Li1 Mn1 Sb1 (P4/nmm); r²SCAN+rVV10; volume 22.2 Å³/atom